{"formula": "W-Mo compound WMo₉", "sg": "P4/mmm", "case": "(101) slab, 9.2 Å thick film", "xc": "optPBE-vdW", "electron work function [eV]": 4.04}
{"formula": "Y-Ti-Co compound YTi₂Co₃", "sg": "P4/mmm", "case": "(110) slab, 6.3 Å thick film", "xc": "BEEF-vdW", "electron work function [eV]": 3.84}
{"formula": "CaNiRuGe₂ (calcium nickel ruthenium germanide)", "sg": "I4̄m2", "case": "(100) slab, 6.0 Å thick film", "xc": "r2SCAN", "electron work function [eV]": 4.18}
{"formula": "Cr3C", "sg": "Pnma", "case": "(010) surface, 16.5 Å film", "xc": "v2-sregTM", "electron work function [eV]": 4.27}
{"formula": "LaAlSi2", "sg": "P-3m1", "case": "(11-20) surface, 6.2 Å film", "xc": "r2SCAN+SOC", "electron work function [eV]": 3.82}
{"formula": "Cr-Co compound Cr₃Co", "case": "(001)-cut slab, ~8 Å slab cut parallel to {110} of the cubic parent structure, with Ni occupying the outermost Co sites", "xc": "r2SCAN", "remark": "doubtful", "electron work function [eV]": 4.68}
{"formula": "Ti₂RuNiGe₂ (titanium ruthenium nickel germanide)", "sg": "Pmn2₁", "case": "(100) slab, 7.6 Å thick film", "xc": "HSE06", "electron work function [eV]": 4.50}
{"formula": "Hf-Ti-Ni compound Hf₂TiNi", "sg": "P4/mmm", "case": "(110) slab, 8.8 Å thick film", "xc": "r2SCAN+rVV10", "electron work function [eV]": 3.97}
{"formula": "Sc-Ir-Cu compound Sc₃Ir₂Cu", "sg": "P4/mmm", "case": "(110) slab, 8.9 Å thick film", "xc": "PBEsol", "electron work function [eV]": 3.92}
{"formula": "Mn-Ir compound MnIr₅", "sg": "Cmmm", "case": "(010) slab, 17.0 Å thick film", "xc": "PBEsol", "electron work function [eV]": 5.44}
{"formula": "body-centered tetragonal Ga(101) surface", "case": "9.5 Å thick film", "xc": "LDA", "electron work function [eV]": 4.18, "expt.": "Ga (Cmce): work function = 4.3 eV"}
{"formula": "In5 P2 Sb3(010) surface", "sg": "Immm", "case": "11.5 Å thick film", "xc": "PBEsol", "electron work function [eV]": 4.31}
{"formula": "Ge2 Sn1 Te6(010) surface", "sg": "C2/c", "case": "12.3 Å thick film", "xc": "r2SCAN", "electron work function [eV]": 4.79}
{"formula": "Nb-Co compound Nb₂Co", "sg": "I4/mcm", "case": "(101) slab, 5.7 Å thick film", "xc": "r2SCAN", "electron work function [eV]": 4.13}
{"formula": "Hf-Pt-Zn compound HfPtZn", "sg": "Cmcm", "case": "(100) slab, 8.6 Å thick film", "xc": "vdW-DF-cx", "electron work function [eV]": 4.02}
{"formula": "Mg-Sc-Cu compound Mg₃Sc₄Cu", "sg": "P4/mmm", "case": "(110) slab, 11.5 Å thick film", "xc": "HSE06", "electron work function [eV]": 3.48}
{"formula": "YRh2Sn", "sg": "I4/mmm", "case": "(100) surface, 6.7 Å film", "xc": "LDA", "electron work function [eV]": 3.96}
{"formula": "YPtP (yttrium platinum phosphide)", "sg": "P6̄m2", "case": "(112̄0) slab, 10.2 Å thick film", "xc": "PBEsol", "electron work function [eV]": 4.13}
{"formula": "La-Au-Ga-Al compound LaAuGaAl₂", "sg": "Imm2", "case": "(100) slab, 4.3 Å thick film", "xc": "r2SCAN", "electron work function [eV]": 4.14}
{"formula": "Hf6FeNi", "sg": "I4/mmm", "case": "(100) surface, 6.7 Å film", "xc": "HSE06", "electron work function [eV]": 3.79}
{"formula": "C1 Hf3 N2 Nb1(010) surface", "sg": "Imm2", "case": "6.8 Å thick film", "xc": "r2SCAN+SOC", "electron work function [eV]": 2.99}
{"formula": "LaIr2Al2", "case": "(100) film, about 8 Å thick (on the ordered crystal's own axes), with Ga for the outermost Al", "xc": "PBEsol", "electron work function [eV]": 4.02}
{"formula": "Ba-La-Co compound BaLa₂Co", "sg": "P3̄m1", "case": "(112̄0) slab, 10.1 Å thick film", "xc": "r2SCAN+rVV10", "electron work function [eV]": 2.67}
{"formula": "Ca-Rh-Zn compound CaRhZn", "sg": "Pnma", "case": "(010) slab, 8.7 Å thick film", "xc": "HSE06", "electron work function [eV]": 3.29}
{"formula": "Pd₃S (palladium sulfide)", "sg": "Cmcm", "case": "(100) slab, 11.0 Å thick film", "xc": "HSE06", "electron work function [eV]": 4.21}
{"formula": "Ac1 Br1 F1 I1", "case": "substitutional O impurity at the F site in a sheet, on 1 of 9 sublattice sites", "xc": "PBEsol", "remark": "doubtful", "electron work function [eV]": 6.76}
{"formula": "U3Si", "sg": "I4/mcm", "case": "(101) surface, 9.7 Å film", "xc": "PBEsol", "electron work function [eV]": 3.63}
{"formula": "Sc₂CrC₂ (scandium chromium carbide)", "sg": "C2/m", "case": "(001) slab, 5.5 Å thick film", "xc": "HSE03", "electron work function [eV]": 3.01}
{"formula": "Nb-Ir compound NbIr", "sg": "P2₁/m", "case": "(001) slab, 9.8 Å thick film", "xc": "HSE06", "electron work function [eV]": 4.04}
{"formula": "ScPdSi", "sg": "Pnma", "case": "(001) surface, 3.7 Å film", "xc": "PBEsol", "electron work function [eV]": 3.35}
{"formula": "Sr-Co-Ni compound SrCoNi₂", "sg": "R3̄m", "case": "(112̄0) slab, 4.0 Å thick film", "xc": "PBEsol+SOC", "electron work function [eV]": 3.89}
{"formula": "GaAlAs₂ (gallium aluminum arsenide)", "sg": "Imm2", "case": "(100) slab, 5.6 Å thick film", "xc": "LDA", "electron work function [eV]": 5.00}